Simulation summary

When orthorhombic As₅Ga₆InP₂ (space group Imm2) is calculated with vdW-DF-cx (remark: doubtful: it includes the strain energy of another functional's geometry), the formation energy is -0.31 eV per atom.
When monoclinic Ga₃Pt₂Y₂ (space group C2/m) is calculated with SevenNet-l3i5 (machine-learned potential), the bulk modulus is 104 GPa.
When rhombohedral CdPb₃SnTe₅ (space group R-3m) (R3m-type order, 14% pairs of dissimilar atoms) is calculated with DFT-PBEsol (remark: doubtful: the gap is so narrow that the bands may be inverted), the hole mass (harmonic mean over directions) is 0.200 m_e.
When β-WB (space group Cmcm) (-1.2% biaxial strain in the (001) plane) is calculated with DFT-PBEsol, the density of states within about 0.2 eV of the Fermi level is 0.379 states/eV per atom, the mean Fermi velocity is 6.784 10⁵ m/s, the energy relative to the unstrained cell is 5.693 meV/atom and the mean in-plane stress, positive in tension is -7.793 GPa.
We ran DFT-HSE06 on monoclinic Cd₄Pb₂Se₃Te₃ (space group Cm) (remark: doubtful: it includes the strain energy of another functional's geometry) and found that its formation energy is -0.49 eV per atom.
When trigonal As₂In₃P (space group P-3m1) is calculated with PBEsol+D3, the formation energy is -0.08 eV per atom.
We ran DFT (LDA) on monoclinic MgO₃Sn₂ (space group C2/m) (-1% equibiaxial strain in (001)) and found that its hole mass (harmonic mean over directions) is 1.110 m_e.
When tetragonal HfSe₄Zn₂ (space group I-42m) is calculated with SevenNet-0 (machine-learned potential), the elastic constant C44 is 16.38 GPa, the Poisson's ratio (Hill average) is 0.303, the longitudinal speed of sound in a polycrystal is 2.876 km/s, the transverse speed of sound in a polycrystal is 1.529 km/s and the elastic Debye temperature is 169.3 K.
When tetragonal BiCd₂Rb₂Sb (space group P4mm) is calculated with DFT-r2SCAN, the elastic constant C44 is 7.64 GPa, the Poisson's ratio (Hill average) is 0.277, the longitudinal speed of sound in a polycrystal is 2.518 km/s, the transverse speed of sound in a polycrystal is 1.398 km/s and the elastic Debye temperature is 141.1 K.
We ran DFT-PBEsol on tetragonal CoHg₄Y₅ (space group P4/mmm) (at 0.5 GPa) and found that its net magnetic moment is 0.05 μB per atom.
We ran DFT-PBEsol on orthorhombic B₂Ga₂Ru₃ (space group Cmmm) (remark: without LO-TO splitting) and found that its highest zone-center phonon frequency is 812 cm⁻¹.
We ran DFT-PBEsol on monoclinic BiHfO₆Sr₂ (space group P2₁/c) and found that its reflectance at 589 nm is 24.54 %, its refractive index at 589 nm is 2.098, its extinction coefficient at 589 nm is 1.234, its refractive index at 193 nm is 2.384 and its extinction coefficient at 193 nm is 1.359.
When tetragonal Cd₂CuPd₅ (space group I4/mmm) is calculated with SevenNet-l3i5 (machine-learned potential), the lowest optical phonon at the zone centre (negative if imaginary) is 48.98 cm⁻¹.
When monoclinic AsCa₄N₂PZn₂ (space group Pm) is calculated with DFT-HSE06, the theoretical band gap is 1.57 eV.
We ran DFT-r2SCAN on InFeGaF6 (space group C2) (spins parallel) and found that its volume is 16.2 Å³ per atom.
When tetragonal Cl₈PbSrZn₂ (space group I-4) is calculated with TASK (remark: doubtful), the mean electron effective mass is 1.11 electron masses.